Simulation summary

When Mo3Ru2Ni in P-6m2 is calculated with r2SCAN meta-GGA, the density of states within about 0.2 eV of the Fermi level is 0.812 states/eV per atom.
We ran AM05 on TiTaWPt in P4mm and found that its volume is 15.8 Å³ per atom.